At the r2SCAN level, orthorhombic La3Pt2Ga3 (Cmcm) shows a plasma frequency of 3.00 eV, an RMS Fermi velocity of 3.63 ×10⁵ m/s, a product of resistivity and mean free path of 21.6 ×10⁻¹⁶ Ω m², a minimum unscreened plasma frequency of 2.26 eV, a plasma frequency along the direction where it is highest of 4.07 eV and a ρλ along the most favorable axis of 12.3 ×10⁻¹⁶ Ω m².